Computed values

orthorhombic Sr3Ni4Ge4(010) surface (No. 71), outermost layer Sr3Ni4Ge4, subsurface Sr3Ni4Ge4 | r²SCAN | work function: 3.62 eV
rhombohedral ordered In0.5Al0.5As (No. 160), In on the Al site, growth conditions giving the lowest defect formation energy | r²SCAN+rVV10 with HSE06 band edges (remark: Its formation energy is below zero at every Fermi level, so either the crystal takes up this defect in bulk, or a competing phase that would limit it isn't listed) | formation energy with Fermi level in mid gap: -0.12 eV
orthorhombic C13H9MnNO5(110) surface (No. 74), outermost layer 3 H (out of C2H3), subsurface O, 2 C (out of 3 C), CONH, H, 3 C, C2H2 (out of C2H3) and C, from the bulk band edges | HSE | ionization energy: 5.81 eV
Mg2SnGeP4 (I-4), Al on Mg's site, site 2a at 0 0 0 | r²SCAN with HSE06 band edges (remark: further charges may be stable) | unpaired electrons (charge +1): 0.00 | unpaired electrons (charge 0): 1
orthorhombic Li2GeO3 (lithium metagermanate) (No. 36), C substitutional on O, 4a site at (0, 0.37, 0.86) | HSE (remark: further charges may be stable) | transition level above valence band (+4/+2): 2.14 eV | transition level below conduction band (+4/+2): 3.53 eV | transition level above valence band (+2/0): 2.28 eV | transition level below conduction band (+2/0): 3.39 eV | transition level above valence band (0/-1): 3.00 eV | transition level below conduction band (0/-1): 2.67 eV
InGaAlSb3 (Imm2), (001) surface, ending in half a plane of In over Sb and Al, from the bulk band edges | r²SCAN+rVV10 | electron affinity: 3.76 eV
hexagonal LiBeSb(11-20) surface (No. 186), outermost layer LiBeSb, subsurface LiBeSb, from the bulk band edges | HSE | electron affinity: 2.66 eV
stibnite antimony(III) sulfide(100) surface (No. 62), outermost layer S, subsurface Sb, from the bulk band edges | HSE | electron affinity: 3.96 eV